DFT results

[EAM (force field)] Ni3Ag7 (C2/m): bulk elastic modulus = 118 GPa
[MACE-MPA-0 (machine-learned potential)] ordered NbW₀.₅Mo₂.₅ (Imm2): bulk elastic modulus = 290 GPa
[SevenNet-0+D3(BJ) (machine-learned potential)] TaCl₃Br (C2/m): bulk elastic modulus = 16 GPa
[PBEsol] Al₂Co₃Pt₃ (Pmmm): bulk elastic modulus = 221 GPa
[PET-OMat-S (machine-learned potential)] AgNi8In3 (R3m): bulk elastic modulus = 136 GPa
[PBEsol] GaNaGeO₄ (I4̄): bulk elastic modulus = 47 GPa
[SevenNet-l3i5 (machine-learned potential)] Pb₄Ni₂Pt (R3̄m): bulk elastic modulus = 76 GPa
[r²SCAN] Al₂Ca₃P₄ (C2/c): bulk elastic modulus = 63 GPa
[HSE06] AuIrMo (P2₁/m): bulk elastic modulus = 278 GPa
[r²SCAN] UNa₂O₃ (C2/m) (remark: doubtful): bulk elastic modulus = 71 GPa
[PBEsol] CdZn₄Lu₆Si (Cmmm), on the lattice of Sc6Zn4CdSi: bulk elastic modulus = 119 GPa
[PBEsol] VHf₂Ge₂ (P4/mbm): bulk elastic modulus = 158 GPa
[SevenNet-0 (machine-learned potential)] AgIrHf (Cmcm), on the lattice of HfIrCu: bulk elastic modulus = 207 GPa
[PET-OMAD-S (machine-learned potential)] Zn8S5Se2Te (P3m1): bulk elastic modulus = 68 GPa
[HSE12s] Ir₆AgRh (P4/mmm): bulk elastic modulus = 332 GPa
[PET-OMat-S (machine-learned potential)] Co₂Cu₂In₃Sb₃ (P3m1): bulk elastic modulus = 73 GPa
[PBEsol] FeGe2 (P42/mnm): bulk elastic modulus = 131 GPa
[PBEsol] UAg₂F₆ (P6̄2m): bulk elastic modulus = 75 GPa
[SevenNet-0 (machine-learned potential)] Pb₃Ba₄O₁₀ (I4/mmm): bulk elastic modulus = 89 GPa
[PBEsol] Cu₂LuMg (Cmcm): bulk elastic modulus = 56 GPa
[LDA] IrHfLiGe (F4̄3m): bulk elastic modulus = 178 GPa
[PBEsol] NaTlIn2Cl4 (P2/m): bulk elastic modulus = 23 GPa
[PET-OMat-S (machine-learned potential)] RuCrTa₂ (P4/mmm): bulk elastic modulus = 237 GPa
[vdW-DF-cx] tin(IV) selenide (SnSe₂) (R3̄m): bulk elastic modulus = 30 GPa